Simulation summary

ZrPbO₄ [#109] by PBEsol -> θD from the mean sound velocity 420.1 K
β-LaYbS₃ by PBEsol -> θD from the mean sound velocity 298.6 K
AgInSeTe [#160] by PBEsol -> θD from the mean sound velocity 135.4 K
Al₄NAsBiSb [#6] by PET-OMAD-S (machine-learned potential) -> θD from the mean sound velocity 267.8 K
ZrTaRu [I4mm] by PBEsol -> θD from the mean sound velocity 358.7 K
Rb₂SSe₂ [#36] by PET-OMat-S (machine-learned potential) -> θD from the mean sound velocity 133.3 K
Y6AuAg5 [P2/m] by PBEsol (remark: doubtful: it relaxed to a cell whose proportions differ from the given one's by over 8%) -> θD from the mean sound velocity 237.6 K
KNaSrCaBr₆ [#146] by PET-OMAD-S (machine-learned potential) -> θD from the mean sound velocity 147.2 K
CsKPdH₂ [#107] by PBEsol -> θD from the mean sound velocity 138.9 K
FeCo₃Sn₄ [#229] by SevenNet-0 (machine-learned potential) -> θD from the mean sound velocity 171.1 K
MgCuInTe₃ [#8] by PBEsol -> θD from the mean sound velocity 189.2 K, mh* (harmonic average over directions) 0.203 m_0
MgIn₂S₂Te₂ [#5] by PBEsol -> θD from the mean sound velocity 187.2 K
Ti₆C₃S₂ [#12] by MACE-MPA-0 (machine-learned potential) -> θD from the mean sound velocity 622.9 K
Sc₆GeTe₅ [#12] by r²SCAN -> θD from the mean sound velocity 297.1 K
Ti2Mo3Si4 [P21/c] by PBEsol -> θD from the mean sound velocity 521.9 K
SrLaBiZrO6 [R3] by r²SCAN (remark: doubtful: two programs disagree under PBEsol) -> θD from the mean sound velocity 319.3 K
SnSi₂Ge₃ [#36] by SevenNet-0 (machine-learned potential) -> θD from the mean sound velocity 252.7 K
Hf₂NiGeSi [#12] by PBEsol -> θD from the mean sound velocity 369.9 K
La₂Ni₂Zn [#12] by PBEsol -> θD from the mean sound velocity 212.6 K
Pt₃AgCu₈ [#12] by PBEsol -> θD from the mean sound velocity 301.6 K
Y2GaSi2 [Immm] by PBEsol -> θD from the mean sound velocity 405.6 K
Y₃Sc₃SiSe₃S₂ [#1] by PET-MAD-S 1.6 (machine-learned potential) -> θD from the mean sound velocity 385.2 K
TaNbAu₄ [#65] by PET-OMat-S (machine-learned potential) -> θD from the mean sound velocity 252.6 K
Y₆PdCu₅ [#65] by PBEsol -> θD from the mean sound velocity 283.6 K